Calculated properties

Compound & Space group & System & Method & Remark & Bader charge of the Pd atom (defect charge +1) [e] & Bader charge of the Pd atom (defect charge -1) [e] \\
\hline
YAl3N4 & Cm & Pd on Al's site, an ordered alloy, on the 2a site with 4 N neighbours at a mean 1.95 Å & r2SCAN & this charge state isn't settled & 0.77 & 0.45 \\